DFT results

When a Ca-on-Ga substitution paired with a Ge-on-Ga substitution in β-gallium oxide (charge +1, spin 1/2, on the Ga site with 4 O at a mean 1.84 Å and the Ga site with 6 O at a mean 2.00 Å, about C1 symmetry, nucleus: Ga with 6 O at 1.94 to 2.09 Å, 4.4 Å from the atom with the most spin) is calculated with HSE06, the nuclear quadrupole coupling constant (NQCC) of gallium-69 is 12.3 MHz, the EFG asymmetry (V_xx − V_yy)/V_zz is 0.28, the net unpaired spin inside the atomic Voronoi polyhedron is 0.000 electrons and the integrated d spin density inside the atomic PAW sphere is 0.001 electrons. When a N-on-O substitution paired with a Zr-on-Hf substitution in ferroelectric orthorhombic hafnium oxide (charge 0, spin 1/2, on the O site with 3 Hf at a mean 2.10 Å, about C1 symmetry, nucleus: N with 2 Hf at 2.10 to 2.18 Å and 1 Zr at 2.19 Å, part of the defect and with the most spin) is calculated with PBEsol on HSE06 geometries (remark: the electron may be partly the host's own), the ¹⁴N isotropic hyperfine coupling constant is 15.0 MHz, the nitrogen-14 anisotropic hyperfine parameter (A∥ − a)/2 is 33.2 MHz, the ¹⁴N quadrupole coupling constant e²qQ/h is 5.63 MHz and the net unpaired spin inside the atomic Voronoi polyhedron is 0.757 electrons. When an O atom (neighbours Zn at 1.94 Å (which has 4 O), Zn at 1.96 Å (4 O), Zn at 2.12 Å (4 O), Zn at 2.12 Å (4 O)) in Ga-Zn-O in the amorphous phase (Ga:Zn at. ratio 1:2) (defect-free, quenched sample 1, 1 eV broadening, energy scale calibrated to ZnO's measured peak) is calculated with r2SCAN with a full core hole (remark: such values missed their lab check; a learned potential made the glass), the oxygen K-edge photoabsorption onset (defined by σ reaching 0.25 Mb) is 531.77 eV, the intensity-weighted mean energy of the O K-edge absorption (528–548 eV) is 538.34 eV, the O K-edge XAS peak position (1st of 2 peaks) is 534.0 eV and the O K-edge absorption peak energy (2nd of 2 peaks) is 544.9 eV. We ran PBEsol on a single C adatom on Pd(100) (remark: the same calculation in r2SCAN+rVV10 missed its lab check on barriers; the saddle lies beneath the surface) and found that its adatom migration barrier for hopping in the most favourable direction is 1.250 eV. When the dissociation of Ir(acac)3* into Ir(acac)2* and acac* on Ir(211) with 4.4 preadsorbed Al atoms per nm² (1.82 nm² cell, acac: acetylacetonate) is calculated with RPBE//rev-vdW-DF2 (remark: DFT didn't follow the whole path; the reactant is unbound in this method, so this means little), the activation energy from the adsorbed reactant is 0.19 eV. We ran DD-PBE0 on HSE06 geometries on the Co interstitial in diamond-cubic germanium (at the measured lattice, charge +1, spin 1, about Td symmetry, nucleus: Co with 10 Ge at 2.52 to 2.85 Å, part of the defect and with the most spin) and found that its net unpaired spin inside the atomic Voronoi polyhedron is 1.700 electrons. We ran PBEsol ΔSCF on r2SCAN+rVV10 geometries on a C atom (bonded to 3 H and C; C-C 1.52 Å; one of 8 alike) of intact adsorbed Ta(NtBu)(NEt2)3 on bare alpha-Al₂O₃ (0001) (coverage 0.73 per nm²) (remark: not checked against measurements; partly dissociated, with a bond stretched by over 18%) and found that its core-level C 1s binding-energy shift (relative to C bonded to 3 H and C in gaseous Ta(NtBu)(NEt2)3, a mean over 8 such atoms) is -0.18 eV. When a Ga atom (bonded to 4 O; 2.93 Å from the defect) at an O vacancy (charge +2; the missing O was bonded to 2 Ga and 1 Zn; nearest metals Ga at 2.1 Å, Ga at 2.5 Å, Zn at 2.6 Å, Ga at 2.9 Å and Ga at 3.3 Å) in Ga-Zn-O in the amorphous phase (Ga:Zn at. ratio 5:1) is calculated with HSE06 on r2SCAN geometries (remark: such values missed their lab check; a learned potential made the glass; includes a lasting rearrangement of the glass), the ⁷¹Ga quadrupole coupling constant (C_Q) is 13.6 MHz. When the gas-phase reaction of Rh(hfac)(CO) with HCl to give RhH(hfac)Cl(CO) (hfac: hexafluoroacetylacetonate) is calculated with ωB97M-V//ωB97X-D3(BJ), the transmission coefficient κ (Eckart tunneling, highest TS, 100 °C) is 1, the transmission coefficient κ (Eckart tunneling, highest TS, 200 °C) is 1, the transmission coefficient κ (Eckart tunneling, highest TS, 300 °C) is 1 and the transmission coefficient κ (Eckart tunneling, highest TS, 400 °C) is 1. When the band of the skeletal bend at C bonded to O and Ru (mixed with the skeletal bend at Ru bonded to seven C and O; antisymmetric Ru-C stretch of C bonded to O and Ru; the 2nd highest in wavenumber of 3 such; one mode per cell) at the reacting site after the step O-H* + RuCpEt(CO)2 → O-Ru(C5H5)(CO)2* + C2H6 on α-cristobalite SiO2(101) with 4.9 single silanols per nm² (1.6 nm² cell) is calculated with r2SCAN+rVV10 (remark: not checked against measurements; the product may have lower forms), the out-of-plane IR intensity per cell is 0.0 km/mol. When GaAlAs₂ (space group P-4m2) with 12.5% of the Al atoms replaced by Be (1.4×10²¹ cm⁻³) (ordered alloy, periodic array of neutral dopants, at the undoped r2SCAN lattice, no spin-orbit coupling) is calculated with TASK on r2SCAN geometries (remark: not checked against measurements), the band velocity at E_F normalised to the undoped value after correction for band folding by the dopant array is 1.01, the unfolded spectral weight at the Fermi level is 95 %, the projection of the band onto Be atoms at the Fermi surface is 1.7 % and the percentage contribution of the replaced atom to the undoped band at the Fermi level is 1.0 %. When S on C's site near the interface of SiO2 on the polar faces of 4H-SiC (1.2 Å into the 4H-SiC from interface 1, the Si face, (0001), of 4H-SiC against SiO2, at a site bonded to 4 Si) is calculated with HSE06 (remark: one site in one model; this method missed its lab check; includes rebonding), the 1D configuration coordinate offset ΔQ, charge states +2/0 is 4.8 amu^½ Å. When oxygen vacancy with incorporated sulfur near the interface between amorphous Al₂O₃ and the amorphous InGaZnO₄ beneath it (0.7 Å into the amorphous InGaZnO4 from interface 2) is calculated with r²SCAN (remark: one site in one model; a lower structure may be missing; the passivant doesn't stay bonded at the defect; includes a wider rearrangement of the stack; an unsure charge correction; its depth differs with its charge; not checked against measurements), the energy released on binding a free S atom, with the Fermi level at the valence-band maximum of amorphous InGaZnO₄ is 8.78 eV and the binding energy with respect to atomic S (positive = exothermic binding) at E_F = E_V + E_g/2 of amorphous InGaZnO₄ is 5.76 eV. When an In atom (bonded to 6 O; 3.84 Å from the defect) at an O vacancy holding one H (charge +1; as H on metal; the missing O was bonded to 1 In and 2 Zn; nearest metals Zn at 1.9 Å, In at 1.9 Å, Zn at 1.9 Å, Ga at 3.5 Å and Ga at 3.7 Å) in amorphous oxide with a metal composition of In:Ga:Zn = 1:2:1 is calculated with LAK on r2SCAN geometries (remark: such values missed their lab check, which had only other elements; a learned potential made the glass; includes a lasting rearrangement of the glass), the ¹¹⁵In quadrupolar coupling constant C_Q is -85 MHz. When dissolved Mn in RhAl (Pm-3m) (rich limits set by the pure elements or spontaneous vacancies, ignoring other compounds) is calculated with optB86b-vdW on r2SCAN geometries (remark: the same calculation in r2SCAN missed its lab check; this route is in doubt), the Q (V_Rh mechanism, equilibrium, Rh-rich, from the most stable site) is 6.96 eV and the equilibrium E_a for Rh-vacancy-assisted diffusion from the ground-state site, Al-rich is 3.25 eV. We ran r2SCAN+rVV10 on a single Ru adatom on the Cu(100) surface alloy with 25 at.% W in the outermost layer (remark: not checked against measurements; a lower site may have been missed; the adatom is metastable, as it's lower once it enters or rearranges the surface; it may sink or react before it hops; the adatom is partly embedded, or the surface buckles under it; the added element's arrangement is assumed) and found that its adatom migration barrier for hopping in the most favourable direction is 0.642 eV and its adatom–substrate atom exchange barrier is 0.675 eV. We ran HSE06 on a Mn-on-Cd substitution in hexagonal cadmium selenide (with the pure elements as reservoirs) (remark: a hybrid suits this metal reservoir poorly; not checked against measurements) and found that its defect formation energy at mid-gap is -1.15 eV, its stable charge state q at midgap E_F is 0.00 e and its defect formation energy of the 0 charge state for E_F at the valence band edge is -1.15 eV. We ran HSE06-D3(BJ)//r2SCAN+rVV10 on the etch step (*N)2(*NH)Si(OH) + HF(g) → (*N)2(*NH)SiF + H2O(g) (HF replacing OH) on (0001) surface of β-Si₃N₄ terminated by OH (6.0 nm⁻²) and NH (6.0 nm⁻²) (1.50 nm² cell) (remark: one edge is a state of the slab's back; the surface is metastable, as it has a lower form) and found that its calculated band gap of the thin slab before the reaction step, including surface states is 5.02 eV, its highest occupied orbital energy of the initial slab on the absolute vacuum scale is -7.26 eV, its E_LUMO (slab, before reaction, vs. vacuum) is -2.24 eV, its calculated thin-slab band gap including surface states after the reaction step and removal of any gaseous product is 4.99 eV, its slab HOMO energy vs. vacuum after reaction, with any gas-phase product removed is -7.23 eV and its slab LUMO energy vs. vacuum after reaction, with any gas-phase product removed is -2.23 eV. When Ta migration by the vacancy mechanism in NbB2 (P6/mmm) (on Nb's site, paired with a vacancy of Nb) is calculated with optB86b-vdW on r2SCAN geometries (remark: not checked against measurements; activation energies built on it missed their lab check), the migration barrier within the (001) plane is 6.21 eV, the upper bound on the 3D migration barrier is 8.44 eV and the energy of the highest solute–vacancy exchange transition state above the lowest-energy solute–vacancy pair is 6.21 eV. We ran HSE06 on a S-on-N substitution paired with a N-site vacancy in wurtzite aluminum nitride (charge -1, spin 1/2, about C1 symmetry, nucleus: S with 4 Al at 2.21 to 2.33 Å, part of the defect, 3.46 Å from the atom with the most spin) (remark: the sign means little, as η is near 1) and found that its e²Qq/h of ³³S is -3.14 MHz and its EFG asymmetry (V_xx − V_yy)/V_zz is 0.95. When a Ga atom (bonded to 4 O; 2.73 Å from the defect) at an O vacancy holding one H (charge -1; as H on metal; the missing O was bonded to 3 Ga; nearest metals Ga at 1.7 Å, Ga at 2.0 Å, Ga at 2.2 Å, Ga at 3.0 Å and Zn at 3.3 Å) in amorphous InGaZnO₄ quenched at 3 K/ps is calculated with r²SCAN (remark: not checked against measurements; a learned potential made the glass; metals trap two of the electrons, and in HSE06 such forms are almost never as stable as charge +1; without the cell's charged background, about 0.2 eV higher per unit of positive charge; with the core hole its sign may differ), the Ga 1s XPS binding energy shift (initial-state approximation) referenced to the mean of all Ga sites in the defect-free film is -0.23 eV and the initial-state Ga 1s core-level shift (CLS) from the same atom's binding energy in the pristine structure is -0.19 eV. We ran ωB97M-V/SMD//B3LYP-D4 on the aqueous cleavage of the Si-N bond of SiF3-NHSi(OH)3 (a cluster model of silicon nitride) by acid hydrolysis with H3O⁺ (3 further explicit waters, etchant at 1 mol/L, an alternative to the lowest path found, associative path) (remark: this method missed its lab check; ωB97M-V's Si-N barriers are far below those from measured etch rates) and found that its Gibbs free energy barrier at 25 °C (largest rise from the reactants or any preceding minimum) is 59.5 kJ/mol. When the aqueous oxidation of the Si-Si bond of SiH(OSiH3)(SiH3)-SiH3 (a cluster model of silicon's native oxide) by H2SO5 (3 further explicit waters, etchant at 1 mol/L, its parts already together, multistep oxidation) is calculated with r2SCAN-D4/SMD//B3LYP-D4 (remark: this method missed its lab check), the Gibbs free energy barrier at 25 °C (largest rise from the reactants or any preceding minimum) is 101.1 kJ/mol and the log10 of the Eyring rate constant per bond (s⁻¹) at 25 °C and 1 M preassociated etchant is -4.9. We ran RPBE//rev-vdW-DF2 on HfCp2N adsorbed on Hf/N-terminated HfN(100) (remark: the same calculation in rev-vdW-DF2 missed its lab check; an adsorbate's ring lies on the surface, and has nearly left its metal) and found that its formation energy ΔE_f with respect to solid hafnium and gaseous CH₄, NH₃ and H₂ is 11.36 eV.